Simulation summary

| formula | space group | system | method | remark | result |
|---|---|---|---|---|---|
| diamond cubic Si | Fd-3m, no. 227 | O-N pair (O_{i}–N_{Si}) | HSE06 | shallow levels aren't counted | highest stable charge state 1 e; lowest stable charge state -1 e |
| Bi3InMo2O12 | C2/c, no. 15 | H interstitial (H_{i}) | HSE06 | - | (+/0) donor level above the valence band 3.28 eV; (+/0) donor level below the conduction band 0.68 eV; (0/-) acceptor level above the valence band 3.70 eV; (0/-) acceptor level below the conduction band 0.26 eV |
| Y3GaS | Cmcm | (001) surface, ending in half a plane of YGa over Y | r2SCAN+rVV10 | - | shift of the outer Y atoms toward the vacuum, relative to the slab midplane -0.07 Å; shift of the outer Ga atoms toward the vacuum, relative to the slab midplane -0.52 Å |
| Ca2MnPt3 | R-3m, no. 166 | (01-12) surface plane, outermost layer half a plane of Ca, subsurface 2 Pt | r²SCAN | - | electron work function 3.22 eV |
| (Sb0.875Rh0.125)2Te3 | R-3m, no. 166 | randomly mixed alloy | r2SCAN+rVV10 | - | enthalpy of mixing 2.3 meV per atom; ΔH_mix/[x(1 − x)] 0.053 eV per shared site; net spin magnetic moment per atom 0.00 Bohr magnetons per atom; calculated density 6.51 g/cm^3; deviation from Vegard's law, (V − V_Vegard)/V_Vegard 1.0 % |
| bixbyite In2O3 | - | Zr-Zn pair (Zr_{In}–Zn_{In}) | HSE06 | - | (2+/+) double donor level above the valence band 0.17 eV; (2+/+) double donor level below the conduction band 2.43 eV; (+/0) donor level above the valence band 0.51 eV; (+/0) donor level below the conduction band 2.09 eV |
| alpha-Al2O3 | - | Zr-Mg pair (Zr_{Al}–Mg_{Al}) | HSE06 | - | spin magnetic moment in the +1 charge state 1 Bohr magnetons; spin magnetic moment in the 0 charge state 0 Bohr magnetons; spin magnetic moment in the -1 charge state 1 Bohr magnetons; spin magnetic moment in the -2 charge state 2 Bohr magnetons |
| polar orthorhombic O2Zr | - | C on the O site (C_{O}), position 4a, x/a = 0.13, y/b = 0.43, z/c = 0.36 | DD-RSH-CAM | further charges may be stable | zero-phonon line energy E_ZPL for capture of an electron by the defect with charge +4 3.24 eV; d_FC (electron capture, initial charge state +4) 1.49 eV; average phonon energy for electron capture in charge state +4 86 meV; lower bound to the Huang-Rhys S factor for electron capture at a centre in charge state +4 17.3; classical barrier height E_b for radiationless electron capture at defect charge +4 0.51 eV; luminescence peak if a centre of charge +4 captures an electron radiatively 1.75 eV |
| Cu2O4W | P-1, no. 2 | Nb on the W site (Nb_{W}), Wyckoff position 2i (0.35, 0.64, 0.77) | HSE06 | further charges may be stable | (0/-) acceptor level above the valence band 0.75 eV; (0/-) acceptor level below the conduction band 1.59 eV |
| LN-type O3TiZn | - | Co on the Zn site (Co_{Zn}) | r2SCAN with HSE06 band edges | further charges may be stable | (3+/2+) triple donor level above the valence band 0.69 eV; (3+/2+) triple donor level below the conduction band 3.88 eV; (2+/+) double donor level above the valence band 1.13 eV; (2+/+) double donor level below the conduction band 3.44 eV; (+/0) donor level above the valence band 2.15 eV; (+/0) donor level below the conduction band 2.42 eV |
| BaO5Ti2 | Pnma, no. 62 | H interstitial (H_{i}) | r2SCAN with HSE06 band edges | - | number of unpaired electrons (q = +1) 0.00; number of unpaired electrons (q = 0) 1; number of unpaired electrons (q = -1) 0.00 |
| Al2NiPt2ZnZr3 | Amm2, no. 38 | (011) surface plane, outermost layer half a plane of Zn, subsurface ZrNiAl | r²SCAN | - | electron work function 4.23 eV |
| monoclinic HfO2 | P21/c | Ca on Hf's site next to La on Hf's site | HSE06 | the host may rearrange around Ca_Hf–La_Hf(-1) | spin magnetic moment in the -1 charge state 0 Bohr magnetons |
| BaMn2P2 | I4/mmm | (101) surface, ending in half a plane of Ba over Mn | r²SCAN | - | specific surface energy 0.98 J m-2 |
| wolframite-type ScTaO4 | P2/c | Ta on Sc's site | r2SCAN with HSE06 band edges | - | number of unpaired electrons (q = +2) 0.00; number of unpaired electrons (q = +1) 1; number of unpaired electrons (q = 0) 2; number of unpaired electrons (q = -1) 3; number of unpaired electrons (q = -2) 0.00 |
| La2MgPtO6 | P21/c | Sm on La's site, in the growth that favours it most | r2SCAN with HSE06 band edges | further charges may be stable | defect formation enthalpy with the Fermi energy at midgap 0.15 eV |